* SiGe5N8 [Pm], V_Ge⁰ (site 3 of 5), 28-atom cell, from the pure elements: PET-OMat-S (machine-learned potential) energy of formation 8.8 eV